DFT results

Formula & System & Functional & Remark & ¹⁷O quadrupole coupling constant (C_Q) [MHz] \\
\hline
low-density amorphous InGaZnO4 (5.24 g/cm³) & O atom (bonded to 1 Ga and 2 Zn; 3.55 Å from the defect) at interstitial H (charge +1; as a hydroxyl; nearest metals Ga at 2.3 Å, Zn at 2.6 Å, In at 2.6 Å, Zn at 3.1 Å and Zn at 3.4 Å) & HSE06 on r²SCAN geometries & such values missed their lab check; a learned potential made the glass & 5.20 \\